PtCu2Sn8 in C2/m was studied in r²SCAN, where its PDOS(EF) of platinum 5d orbitals per eV per atom of Pt equals 0.14, its PDOS(EF) of copper 3d orbitals per eV per atom of Cu equals 0.073, its PDOS(EF) of tin 5s orbitals per eV per atom of Sn equals 0.054 and its PDOS(EF) of tin 5p orbitals per eV per atom of Sn equals 0.31.

Within r²SCAN, Cu2ZnO4 (copper zinc oxide) in R3m, rhombohedral is found to have a PDOS(EF) of copper 3d orbitals per eV per atom of Cu of 0.46, a PDOS(EF) of zinc 3d orbitals per eV per atom of Zn of 0.15 and a PDOS(EF) of oxygen 2p orbitals per eV per atom of O of 0.47.

Within r²SCAN, Co5Ir2 intermetallic in C2/m, monoclinic is found to have a PDOS(EF) of cobalt 3d orbitals per eV per atom of Co of 0.75 and a PDOS(EF) of iridium 5d orbitals per eV per atom of Ir of 0.53.

ScPtZn intermetallic in Cmcm, orthorhombic was studied in r²SCAN, where its PDOS(EF) of scandium 3d orbitals per eV per atom of Sc equals 0.64, its PDOS(EF) of platinum 5d orbitals per eV per atom of Pt equals 0.10 and its PDOS(EF) of zinc 3d orbitals per eV per atom of Zn equals 0.008.

Within r2SCAN+rVV10, TiTaSe in P4/nmm is found to have a PDOS(EF) of titanium 3d orbitals per eV per atom of Ti of 0.82, a PDOS(EF) of tantalum 5d orbitals per eV per atom of Ta of 0.59 and a PDOS(EF) of selenium 4p orbitals per eV per atom of Se of 0.090.

RbAu3Tl4 intermetallic in P4/mmm, tetragonal was studied in r²SCAN, where its PDOS(EF) of gold 5d orbitals per eV per atom of Au equals 0.074, its PDOS(EF) of thallium 6s orbitals per eV per atom of Tl equals 0.090 and its PDOS(EF) of thallium 6p orbitals per eV per atom of Tl equals 0.51.

Within r²SCAN, PdSnAs (palladium tin arsenide) in P21/c, monoclinic is found to have a PDOS(EF) of palladium 4d orbitals per eV per atom of Pd of 0.10, a PDOS(EF) of tin 5s orbitals per eV per atom of Sn of 0.038, a PDOS(EF) of tin 5p orbitals per eV per atom of Sn of 0.12, a PDOS(EF) of arsenic 4s orbitals per eV per atom of As of 0.018 and a PDOS(EF) of arsenic 4p orbitals per eV per atom of As of 0.21.

Within r²SCAN, La2AuO4 (lanthanum gold oxide) in Cmce, orthorhombic is found to have a PDOS(EF) of lanthanum 5d orbitals per eV per atom of La of 0.005, a PDOS(EF) of lanthanum 4f orbitals per eV per atom of La of 0.002, a PDOS(EF) of gold 5d orbitals per eV per atom of Au of 0.24 and a PDOS(EF) of oxygen 2p orbitals per eV per atom of O of 0.058.

Within r²SCAN, Y3ZnGa12 intermetallic in P4/mmm, tetragonal is found to have a PDOS(EF) of yttrium 4d orbitals per eV per atom of Y of 0.37, a PDOS(EF) of zinc 3d orbitals per eV per atom of Zn of 0.010, a PDOS(EF) of gallium 4s orbitals per eV per atom of Ga of 0.081 and a PDOS(EF) of gallium 4p orbitals per eV per atom of Ga of 0.20.

Within r2SCAN+rVV10, chalcopyrite CdSnAs2 is found to have a PDOS(EF) of cadmium 4d orbitals per eV per atom of Cd of 0.00, a PDOS(EF) of tin 5s orbitals per eV per atom of Sn of 0.00, a PDOS(EF) of tin 5p orbitals per eV per atom of Sn of 0.00, a PDOS(EF) of arsenic 4s orbitals per eV per atom of As of 0.00 and a PDOS(EF) of arsenic 4p orbitals per eV per atom of As of 0.002.

Ba3Nb16O23 in Cmmm was studied in r²SCAN, where its PDOS(EF) of barium 5d orbitals per eV per atom of Ba equals 0.019, its PDOS(EF) of niobium 4d orbitals per eV per atom of Nb equals 0.37 and its PDOS(EF) of oxygen 2p orbitals per eV per atom of O equals 0.036.

Within r²SCAN, CoPd2Sn6 intermetallic in P21/c, monoclinic is found to have a PDOS(EF) of cobalt 3d orbitals per eV per atom of Co of 0.93, a PDOS(EF) of palladium 4d orbitals per eV per atom of Pd of 0.20, a PDOS(EF) of tin 5s orbitals per eV per atom of Sn of 0.089 and a PDOS(EF) of tin 5p orbitals per eV per atom of Sn of 0.31.

WRh5Ir4 intermetallic in P1, triclinic was studied in r²SCAN, where its PDOS(EF) of tungsten 5d orbitals per eV per atom of W equals 0.70, its PDOS(EF) of rhodium 4d orbitals per eV per atom of Rh equals 0.97 and its PDOS(EF) of iridium 5d orbitals per eV per atom of Ir equals 0.86.

Within r²SCAN, La2MnFe2 in C2/m is found to have a PDOS(EF) of lanthanum 5d orbitals per eV per atom of La of 0.72, a PDOS(EF) of lanthanum 4f orbitals per eV per atom of La of 0.087, a PDOS(EF) of manganese 3d orbitals per eV per atom of Mn of 0.31 and a PDOS(EF) of iron 3d orbitals per eV per atom of Fe of 0.75.

HfSb in P63/mmc was studied in r²SCAN, where its PDOS(EF) of hafnium 5d orbitals per eV per atom of Hf equals 0.93, its PDOS(EF) of antimony 5s orbitals per eV per atom of Sb equals 0.003 and its PDOS(EF) of antimony 5p orbitals per eV per atom of Sb equals 0.042.

TaPdGa intermetallic in I4mm, tetragonal was studied in r²SCAN, where its PDOS(EF) of tantalum 5d orbitals per eV per atom of Ta equals 0.52, its PDOS(EF) of palladium 4d orbitals per eV per atom of Pd equals 0.31, its PDOS(EF) of gallium 4s orbitals per eV per atom of Ga equals 0.036 and its PDOS(EF) of gallium 4p orbitals per eV per atom of Ga equals 0.13.